crystal & space group & case & method & remark & result \\
\hline
β-gallium oxide & C2/m, #12 & (v$_\text{O}$ + Ca$_\text{Ga}$) complex, O site with 3 Ga neighbours at a mean 1.91 Å and Ga site with 6 O neighbours at a mean 2.00 Å, magnetic moment 1 μ_B at q = 0 and 0 μ_B at q = -1, metastable configuration at q = -1 & r2SCAN meta-GGA & one charge is never the lowest (negative U) & configuration coordinate displacement ΔQ for the 0/-1 transition 4.29 amu^½ Å; largest shift in atomic position between the relaxed 0 and -1 charge states 0.33 Å \\
tetragonal SrTiO3 & I4/mcm & Ag on Ti's site, charge 0, spin 1/2, about C1 symmetry, nucleus: Ag with 6 O at 1.97 to 2.11 Å, part of the defect and with the most spin & HSE06 hybrid DFT & transition-metal guests' couplings missed their lab check; this charge is never the stable one; some of the distortion may be the host's own; the orbital term is left out, and may be large & b(¹⁰⁷Ag) (A∥ = a + 2b) -26.3 MHz \\